DFT results

Zn3SeS2 [Cc, #9], bands: hse06, direction: fastest, kelvin: 300, field: 100, length: 50 / ensemble Monte Carlo (on r²SCAN's valleys corrected by HSE06) / maximum drift velocity of electrons 1.85 10⁷ cm/s / field at which electrons reach 90% of their maximum velocity 41 kV/cm / field at the electrons' peak velocity 53 kV/cm / fall of the electrons' velocity between the field of its maximum and twice that field 36 % / drift velocity of electrons at 100 kV/cm 1.24 10⁷ cm/s / mean energy of electrons at 100 kV/cm 0.909 eV
B2 LaIn, (321) face / r2SCAN / surface energy 0.9 J/m2
Ca3SnSe4 [Pmmm, #47] / r²SCAN+rVV10 / magnetic moment 0.0 μB/atom
VSCl [C2/m, #12] / r²SCAN+D4 / bulk modulus 32 GPa
Ca3Ga2N4 [C2/c], (010) surface / r2SCAN / surface energy 1.1 J/m2
BaPd5Sb2 [Immm] / r2SCAN / volume 21 Å³/atom
Zr6C5 [C2/m, #12], isolated La solute atom / r2SCAN / heat of solution of La 2.70 eV / heat of solution of La at saturation 2.70 eV / change of volume by one atom of La 10.8 Å³
MgHg2 [I4/mmm, #139], (110) face / r2SCAN / surface energy 0.3 J/m2
Al7TiW12O48 [P1] / r2SCAN (remark: the magnetic order is undecided) / largest atomic moment 0.61 μB / magnetisation 0.01 T / lead of parallel spins over the best other order 0.0 meV per magnetic atom
Dy2HfO5 [Cmcm, #63] / r2SCAN / density 7.83 g/cm³ / energy above competing phases 52 meV/atom
SiSeS [P21/c, #14], Mn replacing Si / r²SCAN+rVV10, against HSE06's band edges / defect's donor level, below the conduction-band bottom 3.27 eV / defect's acceptor level, above the valence-band top 1.50 eV / defect's deepest level, from the nearer band edge 1.50 eV
FeZr23N12 [Pmm2] / r2SCAN / largest atomic moment 2.96 μB / magnetisation 0.00 T / size of the spin polarisation at Fermi level 0.00 % / lead of parallel spins over the best other order -28 meV per magnetic atom
La3HgO2 [Immm, #71] / r2SCAN / density 7.69 g/cm³ / energy above competing phases 9 meV/atom / cohesive energy 5.24 eV/atom / states at Fermi level 0.56 per eV per atom
Y3IrO [Cmcm, #63], (010) face / r2SCAN / surface energy 0.9 J/m2
CeZrIn6 [P4/mmm], (112) surface / r²SCAN+rVV10 / surface energy 0.9 J/m2
MgTi4N5 [I4/m, #87], (001) face / RPBE (remark: on (001), next to N and Ti) / barrier to splitting gaseous H2 in RPBE 0.89 eV / transition-state energy for splitting H2 in RPBE 0.89 eV / energy of H2's fragments side by side in RPBE 0.70 eV